MgCoGe in P4/nmm / GGA-PBEsol / theoretical band gap Eg: 0.00 eV
BaNi3P2 in C2/m / HSE / theoretical band gap Eg: 0.00 eV
HfPtNiIn, (110) slab, around 9 angstroms thick, outermost indium swapped out for tin / HSE / theoretical band gap Eg: 0.00 eV
CoCu5Al4 (010) in C2/m, 7.9-Å-thick slab / HSE / theoretical band gap Eg: 0.00 eV
Hf3SiN (110) in Cmcm, 9.6-Å-thick slab / HSE / theoretical band gap Eg: 0.00 eV
Zr2MoB6 in P6/mmm / PBEsol+DMFT / theoretical band gap Eg: 0.00 eV
Ga2GeO5 (001) in Cmcm, 14.4-Å-thick slab / GGA-PBEsol / theoretical band gap Eg: 2.45 eV
K2AcBiTe4 in P2/m / SCAN / theoretical band gap Eg: 1.56 eV